HfZrSnGeO8 [Pm] / mBJ / hole effective mass (harmonic mean over directions): 2.086 m_0
GeSb2Se4 [R3m], neutral germanium-site vacancy, 28 atoms/cell / rev-vdW-DF2 / calculated widest DOS gap near the Fermi level EF: 0.261 eV / calculated E_gap (HOMO-LUMO): 0.000 eV
Hf2SSe2Te [Pm] / PET-OMAD-S (machine-learned potential) (remark: doubtful: it includes the strain energy of another functional's geometry) / formation energy from the elements: -1.27 eV/atom
PdAu, (11-20) film, about 8 Å thick ({110} on the underlying cubic axes) / RPBE / near-Fermi-level density of states (DOS, window half-width ≈ 0.2 eV): 0.988 states/eV per atom
fcc platinum, (0 0 1) surface plane, 6.0 Å thick layer / PBE / near-Fermi-level density of states (DOS, window half-width ≈ 0.2 eV): 1.911 states/eV per atom
PdPBr [P212121] / PET-OMAD-S (machine-learned potential) / average volume per atom: 20.1 Å3/atom
CuPt-ordered GaP0.5As0.5, (11-20) surface plane, 3.9 Å thick layer / PBEsol / electron affinity χ: 3.76 eV
AlIn2GaAs4 [P-42m] / PBE+D3 / calculated VBM–CBM gap: 0.19 eV